Computed values

P21/c monoclinic phase of ZrO2 with Sr dopants at 6.25% of cation sites and charge-neutralizing O vacancies at 3.12% of sites, fully relaxed Zr30Sr2O62 supercell, one special quasi-random structure
functional: r²SCAN+rVV10
average effective coordination number of Sr: 5.7
average bond length l_av of Sr: 2.390 Å
average effective coordination number of Zr: 6.5
average bond length l_av of Zr: 2.136 Å
average effective coordination number of O: 3.3
average bond length l_av of O: 2.143 Å

P21/c monoclinic phase of Hf0.5Zr0.5O2 with Sr dopants at 3.12% of cation sites and charge-neutralizing O vacancies at 1.56% of sites, coherent with the (001) plane of the polar phase at +2% biaxial strain, in its own most stable orientation, one SQS supercell (Zr16Hf15SrO63)
functional: r²SCAN+rVV10
average effective coordination number of Sr: 5.7
average bond length l_av of Sr: 2.391 Å
average effective coordination number of Hf: 6.6
average bond length l_av of Hf: 2.121 Å
average effective coordination number of Zr: 6.6
average bond length l_av of Zr: 2.137 Å

Sr-doped tetragonal (P42/nmc) ZrO2 with Sr on 3.12% of cation sites and compensating vacancies on 1.56% of O sites, coherent with the (111) plane of the polar phase at +1% biaxial strain, in its own most stable orientation, one SQS supercell (Zr31SrO63)
functional: r²SCAN+rVV10
average effective coordination number of Sr: 7.5
average bond length l_av of Sr: 2.487 Å
average effective coordination number of Zr: 6.4
average bond length l_av of Zr: 2.148 Å
average effective coordination number of O: 3.2
average bond length l_av of O: 2.152 Å

Sr-doped tetragonal (P42/nmc) ZrO2 with Sr on 6.25% of cation sites and compensating vacancies on 3.12% of O sites, coherent with the (001) plane of the polar phase at 0% biaxial strain, in its own most stable orientation, one SQS supercell (Zr30Sr2O62)
functional: r²SCAN+rVV10
remark: the tetragonal cell is distorted, and is tetragonal only on average
average effective coordination number of Sr: 7.7
average bond length l_av of Sr: 2.481 Å
average effective coordination number of Zr: 6.5
average bond length l_av of Zr: 2.144 Å
average effective coordination number of O: 3.3
average bond length l_av of O: 2.152 Å

perovskite SrTiO3:Ba (1 Ba_Sr per 4 f.u.), Pm phase, (111) thin film with 0% in-plane biaxial strain
functional: r²SCAN+rVV10
remark: not checked against measurements; for one orientation of the dopants
effective CN of Sr atoms: 11.9
greatest distance of any Sr atom from its ideal site: 0.08 Å
mean distance between titanium and its coordinating neighbours: 1.952 Å
minimum bond length around Ti: 1.896 Å
effective CN of Ti atoms: 5.8
greatest distance of any Ti atom from its ideal site: 0.11 Å

Sr-doped tetragonal (P42/nmc) Hf0.5Zr0.5O2 with Sr on 6.25% of cation sites and compensating vacancies on 3.12% of O sites, coherent with the (001) plane of the polar phase at 0% biaxial strain, in its own most stable orientation, one SQS supercell (Hf15Zr15Sr2O62)
functional: r²SCAN+rVV10
remark: the tetragonal cell is distorted, and is tetragonal only on average
average effective coordination number of Sr: 6.8
average bond length l_av of Sr: 2.476 Å
average effective coordination number of Hf: 6.5
average bond length l_av of Hf: 2.125 Å
average effective coordination number of Zr: 6.7
average bond length l_av of Zr: 2.153 Å

perovskite SrTiO3:Ca (3 Ca_Sr per 8 f.u.), one quasi-random cell, stress-free, space group Pm
functional: r²SCAN+rVV10
remark: not checked against measurements
effective CN of Sr atoms: 10.2
greatest distance of any Sr atom from its ideal site: 0.12 Å
mean distance between titanium and its coordinating neighbours: 1.948 Å
minimum bond length around Ti: 1.869 Å
effective CN of Ti atoms: 5.9
greatest distance of any Ti atom from its ideal site: 0.10 Å

tetragonal (P42/nmc) ZrO2 with Sr on 3.12% of the cation sites and W on 3.12% of the cation sites, stress-free, one quasi-random Zr30SrWO64 cell
functional: r²SCAN+rVV10
average effective coordination number of Sr: 7.9
average bond length l_av of Sr: 2.428 Å
average effective coordination number of Zr: 6.5
average bond length l_av of Zr: 2.150 Å
average effective coordination number of W: 4.2
average bond length l_av of W: 1.828 Å

Sr-doped tetragonal (P42/nmc) HfO2 with Sr on 6.25% of cation sites and compensating vacancies on 3.12% of O sites, coherent with the (111) plane of the polar phase at +2% biaxial strain, in its own most stable orientation, one SQS supercell (Hf30Sr2O62)
functional: r²SCAN+rVV10
remark: the tetragonal cell is distorted, and is tetragonal only on average
average effective coordination number of Sr: 7.1
average bond length l_av of Sr: 2.482 Å
average effective coordination number of Hf: 6.5
average bond length l_av of Hf: 2.133 Å
average effective coordination number of O: 3.3
average bond length l_av of O: 2.141 Å

polar orthorhombic (Pca21) HfO2 with Sr on 3.12% of the cation sites and compensating vacancies on 1.56% of the O sites, (001) film at -2% biaxial strain, one quasi-random Hf31SrO63 cell
functional: r²SCAN+rVV10
average effective coordination number of Sr: 6.2
average bond length l_av of Sr: 2.419 Å
average effective coordination number of Hf: 6.7
average bond length l_av of Hf: 2.113 Å
average effective coordination number of O: 3.4
average bond length l_av of O: 2.113 Å

perovskite SrTiO3:Ba (1 Ba_Sr per 4 f.u.), (001) film clamped to the lattice of LaNiO3, space group Cmm2
functional: r²SCAN+rVV10
remark: not checked against measurements; for one orientation of the dopants
effective CN of Sr atoms: 11.2
greatest distance of any Sr atom from its ideal site: 0.15 Å
mean distance between titanium and its coordinating neighbours: 1.913 Å
minimum bond length around Ti: 1.831 Å
effective CN of Ti atoms: 5.4
greatest distance of any Ti atom from its ideal site: 0.22 Å

Sr-doped tetragonal (P42/nmc) Hf0.5Zr0.5O2 with Sr on 3.12% of cation sites and compensating vacancies on 1.56% of O sites, fully relaxed Zr16Hf15SrO63 supercell, one special quasi-random structure
functional: r²SCAN+rVV10
remark: the tetragonal cell is distorted, and is tetragonal only on average; the atoms moved further after the cell was relaxed, which leaves some stress
average effective coordination number of Sr: 7.0
average bond length l_av of Sr: 2.471 Å
average effective coordination number of Hf: 6.5
average bond length l_av of Hf: 2.124 Å
average effective coordination number of Zr: 6.6
average bond length l_av of Zr: 2.146 Å

HfO2:Sr (Pca2₁, 6.25% cation-site substitution, 3.12% of O sites vacant for charge balance), fully relaxed Hf30Sr2O62 supercell, one special quasi-random structure
functional: r²SCAN+rVV10
average effective coordination number of Sr: 6.1
average bond length l_av of Sr: 2.447 Å
average effective coordination number of Hf: 6.5
average bond length l_av of Hf: 2.124 Å
average effective coordination number of O: 3.3
average bond length l_av of O: 2.127 Å

perovskite SrZrO3:Ba (6 Ba_Sr per 8 f.u.), stress-free P21/m structure, one SQS configuration
functional: r²SCAN+rVV10
remark: not checked against measurements; its symmetry isn't settled
effective CN of Sr atoms: 10.5
greatest distance of any Sr atom from its ideal site: 0.02 Å
mean distance between zirconium and its coordinating neighbours: 2.098 Å
minimum bond length around Zr: 2.081 Å
effective CN of Zr atoms: 6
greatest distance of any Zr atom from its ideal site: 0.02 Å

Hf0.5Zr0.5O2:Sr (Pca2₁, 6.25% cation-site substitution, 3.12% of O sites vacant for charge balance), fully relaxed Hf15Zr15Sr2O62 supercell, one special quasi-random structure
functional: r²SCAN+rVV10
average effective coordination number of Sr: 6.2
average bond length l_av of Sr: 2.452 Å
average effective coordination number of Hf: 6.6
average bond length l_av of Hf: 2.126 Å
average effective coordination number of Zr: 6.4
average bond length l_av of Zr: 2.138 Å

perovskite SrTiO3 with 3 Ba for Sr in 4 formula units, lowest arrangement found, (111) film at -2% biaxial strain, space group Pm
functional: r²SCAN+rVV10
remark: not checked against measurements; for one orientation of the dopants
effective CN of Sr atoms: 11.8
greatest distance of any Sr atom from its ideal site: 0.10 Å
mean distance between titanium and its coordinating neighbours: 1.952 Å
minimum bond length around Ti: 1.879 Å
effective CN of Ti atoms: 5.7
greatest distance of any Ti atom from its ideal site: 0.13 Å

Hf0.75Zr0.25O2:Sr (Pca2₁, 6.25% cation-site substitution, 3.12% of O sites vacant for charge balance), fully relaxed Hf23Zr7Sr2O62 supercell, one special quasi-random structure
functional: r²SCAN+rVV10
average effective coordination number of Sr: 6.1
average bond length l_av of Sr: 2.449 Å
average effective coordination number of Hf: 6.6
average bond length l_av of Hf: 2.127 Å
average effective coordination number of Zr: 6.3
average bond length l_av of Zr: 2.129 Å

polar orthorhombic (Pca21) ZrO2 with Sr on 3.12% of the cation sites and compensating vacancies on 1.56% of the O sites, stress-free, one quasi-random Zr31SrO63 cell
functional: r²SCAN+rVV10
average effective coordination number of Sr: 6.3
average bond length l_av of Sr: 2.443 Å
average effective coordination number of Zr: 6.6
average bond length l_av of Zr: 2.143 Å
average effective coordination number of O: 3.3
average bond length l_av of O: 2.144 Å

strontium-doped Hf0.5Zr0.5O2, antipolar orthorhombic phase (Pbca), 9.38% of cation sites doped, 4.69% of oxygen sites vacant as compensation, fully relaxed Zr15Hf14Sr3O61 supercell, one special quasi-random structure
functional: r²SCAN+rVV10
average effective coordination number of Sr: 6.5
average bond length l_av of Sr: 2.471 Å
average effective coordination number of Hf: 6.4
average bond length l_av of Hf: 2.112 Å
average effective coordination number of Zr: 6.5
average bond length l_av of Zr: 2.141 Å

strontium-doped ZrO2, antipolar orthorhombic phase (Pbca), 9.38% of cation sites doped, 4.69% of oxygen sites vacant as compensation, fully relaxed Zr29Sr3O61 supercell, one special quasi-random structure
functional: r²SCAN+rVV10
average effective coordination number of Sr: 6.6
average bond length l_av of Sr: 2.475 Å
average effective coordination number of Zr: 6.4
average bond length l_av of Zr: 2.135 Å
average effective coordination number of O: 3.2
average bond length l_av of O: 2.140 Å

4-formula-unit perovskite SrTiO3 cell containing 2 Gd in place of Sr and 1 vacant Sr site, Pm-symmetry configuration, lowest in energy of those found, stress σ = 0
functional: r²SCAN+rVV10
remark: not checked against measurements
effective CN of Sr atoms: 8.9
greatest distance of any Sr atom from its ideal site: 0.09 Å
mean distance between titanium and its coordinating neighbours: 1.940 Å
minimum bond length around Ti: 1.815 Å
effective CN of Ti atoms: 5.6
greatest distance of any Ti atom from its ideal site: 0.16 Å